Simulation summary

An O atom (bonded to 3 Ga; 3.37 Å from the defect) at an O vacancy (charge +2; the missing O was bonded to 2 Ga and 1 Zn; nearest metals Ga at 3.0 Å, Zn at 3.0 Å, Ga at 3.0 Å, Ga at 3.0 Å and Ga at 3.7 Å) in amorphous Ga-Zn oxide (Ga:Zn = 1:1) was studied in r2SCAN meta-GGA (remark: such values missed their lab check; a learned potential made the glass; includes a lasting rearrangement of the glass), where its NQCC C_Q for ¹⁷O equals 5.65 MHz and its η$_Q$ equals 0.41.